{"formula": "AlN(0001) surface with three F atoms per four surface Al atoms", "case": "surface Al atom (bonded to F and 3 N; 1.7 Å below the adsorbate-free surface's top heavy atom; one of 3 alike) beside intact adsorbed SiMe3(NMe2), surface coverage 1.00 nm⁻²", "xc": "r2SCAN on r2SCAN+rVV10 geometries", "remark": "the slab has an unscreened polarization field; a bond of the surface opens", "Bader effective charge of aluminum in the ground state [e]": 2.43, "final-state Bader charge of Al, including the core-hole charge [e]": 2.78, "range of initial-state Al 2p3/2 core-level shifts among like atoms (max − min) [eV]": 0.24}
{"formula": "Fe-substituted AlN in the layered hexagonal phase, kept flat, with Fe at 8.33% cation-site occupancy", "case": "zero pressure, one Al44Fe4N48 SQS", "xc": "r2SCAN", "remark": "not checked against measurements", "energy relative to the wurtzite phase [meV per formula unit]": 218.2}
{"formula": "CH3OH(a) → CH3(a) + OH(a) on oxygen-precovered ruthenium (0001) at 5.9 O nm⁻²", "case": "in-plane cell area 1.02 nm²", "xc": "r2SCAN+rVV10//rev-vdW-DF2", "remark": "the same calculation in rev-vdW-DF2 missed its lab check on clean surfaces' barriers", "intrinsic activation energy of the surface step, from the adsorbed reactant [eV]": 2.10, "activation energy of the reverse reaction from the separately adsorbed products [eV]": 2.08, "TS energy vs. gas-phase reactant [eV]": 0.90, "transition-state destabilization relative to the clean surface, both energies referenced to the gas (positive = less stable) [eV]": -0.01}
{"formula": "Si-N bond breaking by H2O (H3PO4-assisted, aqueous, Si3N4 cluster model Si(NH2)F2-N(SiH3)2)", "case": "3 added explicit waters, c(etchant) = 1 mol/L, along the associative path", "xc": "ωB97M-V/SMD//B3LYP-D4", "remark": "this method missed its lab check; probably overstates the barrier, as another protonated group would leave first; another of the molecules may react from a side branch more easily; ωB97M-V's Si-N barriers are far below those from measured etch rates", "Gibbs energy of activation at 25 °C taken as the largest increase from the reactants or any preceding minimum [kJ mol⁻¹]": 50.9, "common logarithm of the transition-state theory (TST) rate per bond per second in 1 molar etchant at 25 °C": 3.9}
{"formula": "H in place of one Si atom 3.5 Å below the Ni-terminated δ-Ni2Si(100) surface", "case": "axes b < a < c, H sits at the side of the vacancy, whose formation is included", "xc": "rev-vdW-DF2", "h_H above the clean-surface top atomic plane [Å]": -3.33, "H displacement from the ideal lattice site [Å]": 1.00, "distance between H and the closest Ni atom [Å]": 1.73, "Bader effective charge of H [e]": -0.18, "maximum host-atom displacement [Å]": 0.56}
{"formula": "HfSiO4", "sg": "I41/amd", "case": "Fe on Hf's site, charge +1, spin 7/2, about C1 symmetry, nucleus: O with 1 Si at 1.63 Å, 1 Fe at 2.03 Å and 1 Hf at 2.13 Å, 2.03 Å from the atom with the most spin", "xc": "r2SCAN on HSE06 geometries", "remark": "in a test radical the isotropic part was over 25% off the all-electron value", "a_iso(¹⁷O) [MHz]": -9.23, "uniaxial hyperfine constant b of the oxygen-17 nucleus (A∥ = a + 2b) [MHz]": -2.90}
{"formula": "amorphous Ga-Zn mixed oxide with a molar Ga-to-Zn ratio of 1:5", "case": "Zn atom (bonded to 3 O; 3.60 Å from the defect) at an O vacancy (charge +2; the missing O was bonded to 1 Ga and 3 Zn; nearest metals Ga at 2.0 Å, Zn at 2.1 Å, Zn at 2.6 Å, Zn at 2.7 Å and Ga at 3.2 Å)", "xc": "r2SCAN", "remark": "such values missed their lab check; a learned potential made the glass", "zinc-67 quadrupolar coupling C_Q [MHz]": 48.4, "EFG asymmetry parameter η": 0.22}
{"formula": "reaction Ru(Me-amd)2(CO)2* → Ru(Me-amd)2(CO)* + CO* on Al-terminated RuAl(100) precovered with 4.3 C2H5 per nm²", "case": "1.61 nm² cell, Me-amd: N,N'-dimethylacetamidinate", "xc": "RPBE//rev-vdW-DF2", "remark": "it binds differently on the clean surface", "transition-state destabilization relative to the clean surface, both energies referenced to the gas (positive = less stable) [eV]": 4.51}
{"formula": "the reaction CH3OH* → CH2OH* + H* on Mo(321) precovered with 1.8 acac per nm²", "case": "1.67 nm² cell, acac: acetylacetonate", "xc": "harmonic transition-state theory on r2SCAN+rVV10//rev-vdW-DF2", "remark": "the same calculation in rev-vdW-DF2 missed its lab check on clean surfaces' barriers; the layer has a lower arrangement that the search missed", "log10 of the forward rate constant in s⁻¹ at 200 °C": 5.9, "log10 of the forward rate constant in s⁻¹ at 300 °C": 7.0, "log10 of the forward rate constant in s⁻¹ at 400 °C": 7.8, "300 °C reverse rate constant per site at unit coverages, log10(k/s⁻¹)": -0.9}
{"formula": "Ni(CH2CHCH)Cp adsorbed on Ni/Si-terminated NiSi(010) (axes b < a < c)", "xc": "rev-vdW-DF2", "remark": "an adsorbate's ring lies on the surface, and has nearly left its metal", "Bader net charge Q_ads [e]": -2.25, "adsorption-induced work function change at a coverage of one adsorbate per 1.16 nm² [eV]": -0.90, "maximum harmonic vibrational wavenumber of the adsorbate [1/cm]": 3073}
{"formula": "Al3Sc", "sg": "Pm-3m", "case": "randomly placed Zr atoms on Sc sites, 12.0 per 100 lattice sites, or 48% of the Sc sites", "xc": "PBEsol", "minimum Zr–Zr nearest-neighbor distance [Å]": 4.06, "d_min(Zr–Sc) [Å]": 4.06, "d_min(Zr–Al) [Å]": 2.87, "minimum Sc–Sc nearest-neighbor distance [Å]": 4.07, "d_min(Sc–Al) [Å]": 2.86, "minimum Al–Al nearest-neighbor distance [Å]": 2.85}
{"formula": "the gas-phase protolysis W(NH2)2Br3 + NH3 → W(NH2)3Br2 + HBr", "xc": "ωB97M-V//ωB97X-D3(BJ)", "remark": "this method missed its lab check on activation energies; the saddle lies below the separated products; strong spin-orbit coupling is left out", "activation enthalpy at 298 K relative to the separated reactants on the doublet surface [kJ mol⁻¹]": 4.7}
{"formula": "gaseous SbHMe2", "case": "name: hydridodimethylantimony", "xc": "G0W0@ωB97X-D3(BJ)//ωB97X-D3(BJ)", "ionisation energy of occupied level 1, counted from the highest, degenerate levels grouped [eV]": 8.9}
{"formula": "amorphous In-Zn oxide (In:Zn = 1:2)", "case": "O atom (neighbours Zn at 2.05 Å (which has 4 O), Zn at 2.07 Å (4 O), Zn at 2.07 Å (5 O), In at 2.16 Å (5 O)), defect-free, quenched sample 6, 1 eV broadening, energy scale calibrated to ZnO's measured peak", "xc": "r2SCAN with half a core hole", "remark": "not checked against measurements; a learned potential made the glass", "O K-edge absorption cross section at the 1st of 4 peaks [Mb]": 0.98, "O K-edge XAS peak cross-section (peak 2 of 4) [Mb]": 1.13, "maximum cross-section of the 3rd of 4 peaks in the O K-edge absorption spectrum [Mb]": 0.61, "O K-edge absorption cross section at the 4th of 4 peaks [Mb]": 0.52}
{"formula": "amorphous 1:4:1 indium-gallium-zinc oxide", "case": "Ga atom (bonded to 5 O; 2.89 Å from the defect) at interstitial H (charge +1; as a hydroxyl; nearest metals Zn at 2.4 Å, Ga at 2.6 Å, In at 2.7 Å, Ga at 2.9 Å and Ga at 3.3 Å)", "xc": "r2SCAN", "remark": "such values missed their lab check; a learned potential made the glass", "⁷¹Ga quadrupolar coupling constant C_Q [MHz]": 16.5, "EFG asymmetry parameter η": 0.14}
{"formula": "bare tetragonal SrTiO3(001), SrO-ended", "case": "ordered monolayer of the carboxylic acid C11H5F17O2 (R-COOH → RCOO* + H*, R = 1H,1H,2H,2H-perfluorodecyl, H* on a surface anion), 1.65 molecules per nm², 1 per cell", "xc": "rev-vdW-DF2", "remark": "this kind of calculation missed its lab check", "monolayer thickness (top atom of the uncoated surface to top atom of the molecules, excluding H) [Å]": 8.6}
{"formula": "CH3NCH on the Al/Cu-terminated (101) facet of the θ phase of CuAl2", "xc": "r2SCAN+rVV10//rev-vdW-DF2", "remark": "the same calculation in rev-vdW-DF2 missed its lab check", "E_f [CH4(g)/NH3(g)/H2(g) reference] [eV]": 2.27}
{"formula": "amorphous 5:1:6 indium-gallium-zinc oxide", "case": "In atom (bonded to 4 O; to 5 O without the defect; 3.27 Å from the defect) at an O vacancy holding one H (charge +1; as H on metal; the missing O was bonded to 3 In; nearest metals In at 2.1 Å, In at 2.3 Å, In at 2.5 Å, Zn at 3.4 Å and In at 3.5 Å)", "xc": "r2SCAN", "remark": "such values missed their lab check, which had only other elements; a learned potential made the glass", "¹¹⁵In quadrupolar coupling constant C_Q [MHz]": -385, "EFG asymmetry parameter η": 0.21}
{"formula": "amorphous In-Ga-Zn oxide (In:Ga:Zn = 3:2:1)", "case": "O atom (bonded to 1 In, 1 Ga and 1 Zn; 3.25 Å from the defect) at an O vacancy (charge 0; the missing O was bonded to 3 In and 1 Zn; nearest metals In at 1.9 Å, Zn at 1.9 Å, In at 2.1 Å, In at 3.2 Å and Zn at 3.5 Å)", "xc": "LAK on r2SCAN geometries", "remark": "such values missed their lab check; a learned potential made the glass; it may ionize in a larger cell", "¹⁷O quadrupole coupling C_Q (eQV_zz/h) [MHz]": 3.11}
{"formula": "zinc-blende GaSb", "sg": "F-43m", "case": "interstitial Ag, in the growth that favours it most, with chemical potentials relative to the elements of 0 eV for Ag", "xc": "r2SCAN+rVV10 with HSE06 band edges", "remark": "an unsure finite-size correction; a lower state may be missing; not checked against measurements", "formation energy E_f of the defect with charge +1 for a Fermi level at the top of the valence band [eV]": 1.04, "formation energy for E_F in the middle of the band gap [eV]": 1.48}
{"formula": "amorphous phase of LaAlO3", "case": "reaction Al-O + CH3OH → Al-OCH3 + H-O of one molecule with one Al-O bond, at one 1.72 Å bond picked for a low transition state, with the attacked Al bonded to 4 O, and the leaving O to 1 Al and 2 La at angles of 103° and 143° to the bond, with the molecule beside it, before it reacts", "xc": "r2SCAN+rVV10", "remark": "a learned potential made the glass; other bonds change too", "Bader charge on Al at the site of attack [e]": 2.46, "AIM charge on the departing oxygen atom [e]": -1.49, "Bader charge of the oxygen from the molecule [e]": -1.25, "Bader effective charge of the H atom that undergoes transfer [e]": 0.66}
{"formula": "a-InGaZnO4 obtained at a quenching rate of 270 K ps⁻¹", "case": "O atom (bonded to 3 In and 1 Zn; 2.56 Å from the defect) at an O vacancy with one H 3.6 Å away (charge -1; as H on metal; the missing O was bonded to 2 In and 1 Ga; the metals nearest to the vacant site are Zn at 1.5 Å, In at 1.9 Å, Zn at 2.1 Å, Zn at 2.6 Å and Ga at 3.0 Å)", "xc": "r2SCAN", "remark": "such values missed their lab check; a learned potential made the glass; metals trap two of the electrons, and in HSE06 such forms are almost never as stable as charge +1; includes a lasting rearrangement of the glass", "¹⁷O quadrupole coupling C_Q (eQV_zz/h) [MHz]": 1.45, "EFG asymmetry parameter η": 0.48}
{"formula": "amorphous In-Ga oxide (In:Ga = 1:2)", "case": "Ga atom (bonded to 5 O; 3.29 Å from the defect) at interstitial H (charge +1; as a hydroxyl; nearest metals Ga at 2.5 Å, In at 2.6 Å, Ga at 2.6 Å, In at 2.7 Å and In at 2.9 Å)", "xc": "HSE06 on r2SCAN geometries", "remark": "such values missed their lab check; a learned potential made the glass", "⁷¹Ga quadrupolar coupling constant C_Q [MHz]": -14.4}
{"formula": "V_O–S pair near the Al2O3/In0.5Ga0.5As(001) heterointerface, cation-terminated substrate", "case": "In0.5Ga0.5As side, 0.1 Å from interface 1, i.e. the upper (001) face of In0.5Ga0.5As with cation termination meeting Al2O3", "xc": "r2SCAN", "remark": "one site in one model; shallow levels aren't counted; includes a wider rearrangement of the stack", "defect charge q stable over the whole In0.5Ga0.5As bandgap [e]": 0.00}